Within SevenNet-l3i5 (machine-learned potential), MnBeSe2 [P-4m2] (remark: doubtful: the cell and its end members may not have kept one structure) is found to have an excess enthalpy over a mechanical mixture of F-43m BeSe and F-43m MnSe of 18.92 meV per atom.
Zr2PtGe [P21/m] was studied in r²SCAN, where its shortest interatomic distance d_min equals 2.624 Å.
A neutral Ta-on-Al antisite (site 3 of 6) in TaNb3Al12 [P2/m] (32-atom cell) was studied in GGA-PBEsol, where its DOS within ~0.4 eV of EF equals 0.282 states/eV per atom.
NaCl-type gadolinium monophosphide was studied in PET-OMat-S (machine-learned potential), where its cell volume per atom equals 23.6 Å3/atom.
A (100)-oriented surface of strontium trisulfide (SrS3) [P-42_1m] (10.0 Å thick film) was studied in evGW0@PBEsol, where its calculated minimum vertical band gap equals 3.330 eV.
A neutral Ti vacancy in Ti2RuAl3 [P63/mmc] (36-atom cell) was studied in r²SCAN, where its average outward movement of the atoms coordinating the defect site equals 0.054 Å and its maximum atomic displacement in the host lattice equals 0.303 Å.
Within r²SCAN, V2Ru (010) [Cmcm] (12.6 Å thick film) is found to have a WF of 4.62 eV.
A neutral Pd vacancy in CaPdIn4 [P21/m] (24-atom cell, from the pure elements) was studied in HSE06 (remark: doubtful: it includes the strain energy of another functional's geometry), where its formation energy equals 2.02 eV.
Within HSE06, K4Ba4Hg4Bi3Sb [P-43m] is found to have an orientationally averaged effective hole mass (harmonic average) of 0.295 m0 and an excess enthalpy over a mechanical mixture of F-43m KBaHgBi and F-43m KBaHgSb of 0.102 meV per atom.
Within GGA-PBEsol, a neutral vacancy on the Mg sublattice (site 3 of 3) in Mg5Ag4Cu [P4/mmm] (40 atoms per supercell, pure elements as reference) (remark: doubtful) is found to have a formation energy of 1.74 eV.
Cs2CaClI3 (010) [Immm] (12.1 Å thick film) was studied in GGA-PBEsol, where its calculated bandgap equals 3.96 eV.
The neutral Si self-interstitial in Ti8PdSi2Sb4 [C2] (30 atoms per supercell, pure elements as reference) was studied in r²SCAN, where its formation energy equals 1.41 eV.
Mo4AsP3 [Pm] was studied in GGA-PBEsol, where its B0 equals 213 GPa.
Hf2TiSnS4Se4 [C2/m] was studied in rev-vdW-DF2, where its cell volume per atom equals 23.3 Å3/atom.
Within MACE-MPA-0 (machine-learned potential), Ti at the Se position in TeSeO4 [Cc] (1-in-4 replacement) is found to have a substitutional energy of -6.50 eV.
Fe at the Zn position (site 3 of 4) in MgZn2O3 [Amm2] (1-in-8 replacement) was studied in HSE06, where its calculated energy gap between occupied and unoccupied states equals 1.140 eV, its net magnetic moment of the simulation cell (spin only) equals 4 μB and its maximum site-projected spin moment equals 3.456 μB.
Within SevenNet-l3i5 (machine-learned potential), Au9In3Bi2Sb [R3] (remark: doubtful: the cell and its end members may not have kept one structure) is found to have an excess enthalpy over a mechanical mixture of P3m1 Au3InBi and P3m1 Au3InSb of -2.665 meV per atom.
Within HSE06, WMnPd14 [P4/mmm] is found to have a DOS within ~0.4 eV of EF of 0.619 states/eV per atom, an electron spin polarization in an energy window around EF of -14.36 % and a maximum site-projected spin moment of 4.451 μB.
Within r²SCAN, neutral antisite Na on the Ag sublattice in NaAgF4 [I4/mcm] (calculated in a cell of 24 atoms) (remark: doubtful: the cell, or its vacuum, may be too small for this result) is found to have an average outward movement of the atoms coordinating the defect site of 0.206 Å and a maximum atomic displacement in the host lattice of 0.671 Å.
Sc2SbSe [P-6m2] was studied in r2SCAN+SOC, where its DOS within ~0.2 eV of EF equals 0.447 states/eV per atom and its average Fermi velocity equals 4.317 10⁵ m/s.
Within HSE06, Cs2SnBr4I2 (100) [I4/mmm] (11.9 Å thick film) is found to have a valence band maximum below the vacuum level of 6.99 eV.
Within r²SCAN, Sc4AuSe3 (110) [P2/c] (9.8 Å thick film) is found to have a DOS within ~0.2 eV of EF of 0.721 states/eV per atom.
Ta7Ge [Fmmm] was studied in BEEF-vdW, where its DOS within ~0.4 eV of EF equals 0.959 states/eV per atom.
Within r²SCAN, N substituting for O in NiTeO [P4/nmm] (12.5% N) is found to have a DOS within ~0.4 eV of EF of 0.622 states/eV per atom.
Within HISS, Bi at the Ti position (7-fold site) in Ti5Se4 [I4/m] (with 6.67% bismuth) is found to have a DOS within ~0.4 eV of EF of 0.383 states/eV per atom.
In experiments on undoped MgO (Fm-3m), the band gap is 7.6 eV. Pt at the Mg position in B1 magnesium monoxide (1-in-27 replacement) was studied in vdW-DF (remark: doubtful), where its calculated widest gap in the density of states around EF equals 1.387 eV.
Within HSEsol, Yb2Pd2In [P4/mbm] is found to have a DOS within ~0.4 eV of EF of 0.373 states/eV per atom.
Pt at the Ti position in ZrTiSe4 [P2/m] (1-in-4 replacement) was studied in OFR2 (remark: doubtful: it includes the strain energy of another functional's geometry), where its substitutional energy equals 2.94 eV.
Within r²SCAN, Bi at the Se position (site 2 of 4) in Mg3Cd3S2Se4 [Cm] (1-in-12 replacement) is found to have a unit-cell edge length a of 15.77 Å, a b-axis lattice constant of 4.152 Å, a lattice constant c of 10.13 Å, an average distance from the dopant site to its 4 nearest neighbors of 2.812 Å and a relative variation of the volume per atom of 1.367 %.
A two-dimensional (2D) nanosheet of HfTeSe4 [C2/m] (2L) was studied in r²SCAN, where its conduction band minimum below the vacuum level equals 4.62 eV.
Within GGA-PBEsol, a (010) slab of InAuZrTe3 (ca. 8 Å thick, in the ordered crystal's own setting) is found to have a DOS within ~0.2 eV of EF of 0.125 states/eV per atom.
Neutral antisite W on the Al sublattice (site 2 of 4) in WMoPtAl9 [P312] (calculated in a cell of 36 atoms) was studied in GGA-PBEsol, where its DOS within ~0.4 eV of EF equals 0.497 states/eV per atom.